Calculated properties

polar o-phase (Pca21) Hf0.5Zr0.5O2 (001) film with 6 layers of metal ions and vacuum on both sides, polar axis c, Hf and Zr in alternate planes, at +3% biaxial strain, with 1 × (OH⁻ added on the positive face and H⁺ added on the negative face) per 28 Å² cell by r²SCAN+rVV10 (remark: not checked against measurements; includes the effect of the field from its faces' net charge; rough, as the bare film leaves this phase) → adsorption energy ΔE_ads of H2O on the bare slab, normalized per pair of surface charges added (negative if stabilizing) -0.830 eV
gas-phase reaction B(NEt2)3 → B(NHEt)(NEt2)2 + C2H4 by ωB97M-V//PBE0-D3(BJ) (remark: not checked against measurements) → ΔH‡ (298 K), one step 293.0 kJ/mol, GTS − G_reactants at 298 K and 1 bar, single step 292 kJ/mol, GTS − G_reactants at 500 K and 1 bar, single step 290 kJ/mol, GTS − G_reactants at 700 K and 1 bar, single step 287 kJ/mol
perovskite phase of CaHfO3, (001)-oriented film under -1% biaxial strain, space group P21/m, pseudocubic axes with a ≤ b, single domain, 0 K, constant strain by r²SCAN+rVV10 with PBEsol's Born charges and ε∞ (remark: not checked against measurements) → large-signal out-of-plane permittivity over ±1 MV/cm 24.8, out-of-plane induced polarization at 1 MV/cm 2.11 μC/cm², stored energy density U (E = 1 MV/cm, out of plane) 1.05 J/cm³
cassiterite (stannic oxide), Zn replacing Sn, charge state -2, free-carrier scattering neglected, directionally averaged by HSE06 (partly with r²SCAN force constants) + T-matrix and Boltzmann transport (remark: the same calculation in r2SCAN missed its lab check on dopants that give free carriers; the defect's scattering is probably a little low; the change in the bonds probably reaches beyond the atoms calculated) → number density of defects degrading the 300 K lattice thermal conductivity by 10% 5.4e+19 per cm³, number density of defects degrading the 300 K lattice thermal conductivity by 50% 7.4e+20 per cm³